DFT results

Q: What does r²SCAN + SOC give for holes in HgCd₃S₄ (space group Pmn2₁)?
A: The Seebeck coefficient at 900 K (doping 1e+18 per cm³) is 719 μV/K, the Seebeck coefficient at 900 K (doping 1e+19 per cm³) is 530 μV/K, the Seebeck coefficient at 900 K (doping 1e+20 per cm³) is 333 μV/K and the Seebeck coefficient at 900 K (doping 1e+21 per cm³) is 150 μV/K.

Task: estimate the HSE06 + SOC result for electrons in tetragonal Ru₂Si₃ (space group P-4c2).
Answer: Seebeck coefficient at 900 K (doping 1e+18 per cm³) -304 μV/K, Seebeck coefficient at 900 K (doping 1e+19 per cm³) -503 μV/K, Seebeck coefficient at 900 K (doping 1e+20 per cm³) -315 μV/K and Seebeck coefficient at 900 K (doping 1e+21 per cm³) -136 μV/K

Task: estimate the r²SCAN + SOC result for holes in Ca₄Bi₆O₁₃ (space group Amm2).
Answer: Seebeck coefficient at 900 K (doping 1e+18 per cm³) 759 μV/K, Seebeck coefficient at 900 K (doping 1e+19 per cm³) 561 μV/K, Seebeck coefficient at 900 K (doping 1e+20 per cm³) 364 μV/K and Seebeck coefficient at 900 K (doping 1e+21 per cm³) 178 μV/K

Task: estimate the r²SCAN + SOC result for holes in Hf3Ni4Sb4 (space group I-42m) (remark: The undoped crystal's own electrons and holes change the coefficient by 10 μV/K or more up to 10¹⁸ per cm³ at 600 K and up to 10¹⁹ at 900 K, and the second set's often at heavier doping and lower temperature too. Those values, of which some even have their sign reversed, hang on the gap, and on giving electrons and holes the same relaxation time. HSE06 gives these bands a gap of 0.84 eV).
Answer: Seebeck coefficient at 900 K (doping 1e+18 per cm³) -41 μV/K, Seebeck coefficient at 900 K (doping 1e+19 per cm³) 379 μV/K, Seebeck coefficient at 900 K (doping 1e+20 per cm³) 372 μV/K and Seebeck coefficient at 900 K (doping 1e+21 per cm³) 181 μV/K